Calculated properties

formula, space group, method, formation energy [eV/atom], experiment
Ta₂FeNiSn₂, I-42d, r2SCAN, -0.2, -
Y3Sc2Zn3, Immm, r2SCAN, -0.3, -
LiRuF₄, P2₁/c, r2SCAN, -2.3, -
Y₃AgGa₃Ge₂, P-62m, r2SCAN, -0.7, -
InGa₂, Imma, r2SCAN, 0.1, -
Sr₂Pt₃GaGe₄, P-4m2, r2SCAN, -0.8, -
IrTeI, P21/m, r²SCAN+rVV10, -0.2, -
Ti₉Zn₂Ga, P4/mmm, r2SCAN, -0.2, -
strontium aluminate, P6₁22, r2SCAN, -3.3, SrAl2O4 (P21): formation enthalpy -2338.9 kJ/mol (298 K)
Ra2MnTaO6, I4/mmm, r²SCAN+U, -3.0, -
ScHfTi, P-6m2, r2SCAN, 0.1, -
La₂Pd₃GaSn₄, P-4m2, r2SCAN, -0.8, -
MgRh₄In₃, I4/mmm, r2SCAN, -0.6, -
K₃HgZn₂F₉, P-3m1, r2SCAN, -2.6, -
mercury(I) perrhenate, P2₁/c, r²SCAN+rVV10, -1.4, -
Ac2Pa2O7, Fd-3m, r2SCAN, -3.8, -
Rb₄PdSbCl₁₂, P4/mmm, r²SCAN+rVV10, -1.6, -
C₂H₈NO₅P, P2₁/c, r²SCAN+rVV10, -1.0, -
Ti₈NiSb₂, C2/m, r2SCAN, -0.3, -
K4CuAgSb2, C2/m, r²SCAN+rVV10, -0.4, -
La₂MgGeN, P4/mmm, r2SCAN, -0.9, -
RhIn₆Sb₂, P-62m, r²SCAN+rVV10, -0.1, -
VCoNiGa, I-4m2, r2SCAN, -0.3, -
Ca₂GeN₂, P4₂/mbc, r2SCAN, -1.0, -
Ba3Ir2Sn4, C2/m, r2SCAN, -0.6, -
RbLuTe₂, P6₃/mmc, r²SCAN+rVV10, -1.6, -
Y₂Mg₃Cu, P6₃/mmc, r2SCAN, -0.1, -
RhTiTe₄, C2/m, r²SCAN+rVV10, -0.6, -
PtAu2Zn3, C2/c, r2SCAN, -0.3, -
La6PtAg, I4/mmm, r2SCAN, -0.4, -
Ce2AuS4, C2/m, r²SCAN+rVV10, -1.7, -
Na₂Mn₂GeS₆, C2/m, r2SCAN, -0.9, -